Computed values

At the r²SCAN level, a complex of zirconium-site aluminum and the hydrogen interstitial in baddeleyite (zirconium(IV) oxide) (charge -2, C1 symmetry, local vibrational mode: the highest of 3) shows a harmonic frequency shift on replacing the defect's hydrogen with deuterium of -420.0 1/cm and a H/D wavenumber ratio in the harmonic approximation on deuteration of the defect of 1.394. According to r²SCAN, a complex of silicon-site titanium and the hydrogen interstitial in beta-trisilicon tetranitride (P6₃/m, no. 176) (charge +1, C1 symmetry, local vibrational mode: the 2nd highest of 4, a bend or wag of H across its bond to N) has an isotopic shift in harmonic frequency on replacing ¹⁴N with ¹⁵N at a site 1.07 Å from the defect's H of -2.3 1/cm. At the r²SCAN level, a complex of a substitutional boron atom and a substitutional tin atom in elemental silicon (charge -1, C3v symmetry, local vibrational mode: the highest of 2, 2-fold degenerate) shows an isotopic shift Δν in the harmonic approximation (¹⁰B relative to ¹¹B at the B atom of the defect) of 25.4 1/cm. At the r²SCAN level, a complex of aluminum-site magnesium and the hydrogen interstitial in sapphire (aluminum(III) oxide) (charge +2, C1 symmetry, local vibrational mode: the highest of 3, mainly a stretch of O-H) (remark: rough, as the stretch pulls hard on its neighbours) shows a harmonic frequency shift on replacing the defect's hydrogen with deuterium of -848.0 1/cm, a H/D wavenumber ratio in the harmonic approximation on deuteration of the defect of 1.371 and a change in harmonic vibrational frequency on ¹⁸O labelling of one ¹⁶O lying 1.00 Å from the H of the defect of -10.5 1/cm. According to r²SCAN, B on Si's site next to interstitial Na in α-quartz SiO2 (P3221) (charge +1, C1 symmetry, local vibrational mode: the highest of 4) (remark: its lab check passed, but had no case like this) has an isotopic shift Δν in the harmonic approximation (¹⁰B relative to ¹¹B at the B atom of the defect) of 41.7 1/cm. According to r²SCAN, a complex of the fluorine interstitial and the hydrogen interstitial in zinc-blende SiGe (an ordered alloy, charge 0, C3v symmetry, local vibrational mode: the 5th highest of 5, in a phonon gap) (remark: its lab check passed, but had no case like this) has a harmonic frequency shift on substituting ³⁰Si for ²⁸Si at a neighboring site 1.70 Å from the defect F atom of -3.6 1/cm. According to r²SCAN, a complex of zinc-site lithium and oxygen-site nitrogen in indium gallium zinc oxide (P2/m, no. 10) (Ga and Zn ordered in rows, charge +3, C1 symmetry, local vibrational mode: the 2nd highest of 3 found about its light atoms, an asymmetric O-N-O stretch) (remark: its lab check passed, but had no case like this; further local modes may be missing) has a harmonic ¹⁴N → ¹⁵N isotope shift for the defect N atom of -16.7 1/cm and a harmonic frequency shift on replacing the defect's ⁷Li with ⁶Li of 3.0 1/cm. According to r²SCAN, Li on Ga's site next to Si on Ga's site in wurtzite GaN (P63mc) (charge -1, Cs symmetry, local vibrational mode: the 3rd highest of 5 found about its light atoms) (remark: further local modes may be missing; may lie within the host's longitudinal optical band) has a change in harmonic wavenumber when the defect's silicon-28 atom is replaced by silicon-30 of -4.7 1/cm. According to r²SCAN, a complex of hafnium-site tin and interstitial oxygen in monoclinic hafnium(IV) oxide (P2₁/c, no. 14) (charge 0, at a 3-fold site of O, C1 symmetry, local vibrational mode: the only one, mainly a stretch of O-O) (remark: its lab check passed, but had no case like this) has a ν_harm(¹⁸O) − ν_harm(¹⁶O) for isotopic substitution of the defect O of -25.7 1/cm and a harmonic ¹⁶O → ¹⁸O isotope shift for an O atom 1.48 Å from the defect O atom of -24.8 1/cm. At the r²SCAN level, a complex of gallium-site magnesium and the hydrogen interstitial in β-gallium sesquioxide (charge 0, at a 6-fold site of Ga, C1 symmetry, local vibrational mode: the highest of 2, mainly a stretch of O-H) (remark: rough, as the stretch pulls hard on its neighbours) shows a harmonic frequency shift on replacing the defect's hydrogen with deuterium of -941.9 1/cm, a H/D wavenumber ratio in the harmonic approximation on deuteration of the defect of 1.374 and a change in harmonic vibrational frequency on ¹⁸O labelling of one ¹⁶O lying 0.98 Å from the H of the defect of -11.1 1/cm. According to r²SCAN, a complex of the nitrogen interstitial and the nitrogen interstitial in 4H-carborundum (P6₃mc, no. 186) (4H polytype, charge 0, C1 symmetry, local vibrational mode: the 4th highest of 5 found about its light atoms) (remark: may lie within the host's longitudinal optical band) has a ¹⁴N → ¹⁵N isotope shift of the harmonic frequency with both defect N atoms substituted of -4.0 1/cm. According to r²SCAN, the boron interstitial in carbon (Fd3̄m, no. 227) (charge +1, Cs but nearly C2v symmetry, local vibrational mode: the 2nd highest of 2) (remark: the structure may be metastable in r2SCAN) has an isotopic shift Δν in the harmonic approximation (¹⁰B relative to ¹¹B at the B atom of the defect) of 33.1 1/cm and a ¹²C→¹³C isotope shift of the harmonic frequency for one C atom 1.44 Å from the defect's B of -19.3 1/cm. According to r²SCAN, a complex of magnesium-site boron and magnesium-site titanium in magnesium monoxide (charge +2, C1 but nearly Cs symmetry, local vibrational mode: the 4th highest of 4) (remark: its lab check passed, but had no case like this) has an isotopic shift Δν in the harmonic approximation (¹⁰B relative to ¹¹B at the B atom of the defect) of 21.4 1/cm. At the r²SCAN level, a nitrogen-on-oxygen antisite in sinoite (disilicon dinitride oxide) (charge -1, Cs symmetry, local vibrational mode: the highest of 2, an asymmetric Si-N-Si stretch) (remark: its lab check passed, but had no case like this) shows a harmonic ¹⁴N → ¹⁵N isotope shift for the defect N atom of -32.8 1/cm. At the r²SCAN level, P on Si's site next to interstitial H in HfSiO4 (I41/amd) (charge 0, Cs symmetry, local vibrational mode: the highest of 6, mainly a stretch of P-H) (remark: rough, as the stretch pulls hard on its neighbours) shows a harmonic frequency shift on replacing the defect's hydrogen with deuterium of -744.2 1/cm and a H/D wavenumber ratio in the harmonic approximation on deuteration of the defect of 1.397. At the r²SCAN level, a complex of zirconium-site yttrium and the hydrogen interstitial in hafnium zirconate (Pc, no. 7) (polar orthorhombic phase, Hf and Zr in alternate (001) planes, charge 0, C1 symmetry, local vibrational mode: the 2nd highest of 3, a bend or wag of H across its bond to O) shows a change in harmonic vibrational frequency on ¹⁸O labelling of one ¹⁶O lying 0.97 Å from the H of the defect of -3.1 1/cm. According to r²SCAN, interstitial H in cubic Y2O3 (Ia-3) (charge +1, C1 symmetry, local vibrational mode: the 2nd highest of 3, a bend or wag of H across its bond to O) has a harmonic frequency shift on replacing the defect's hydrogen with deuterium of -276.9 1/cm, a H/D wavenumber ratio in the harmonic approximation on deuteration of the defect of 1.374 and a change in harmonic vibrational frequency on ¹⁸O labelling of one ¹⁶O lying 0.99 Å from the H of the defect of -1.2 1/cm.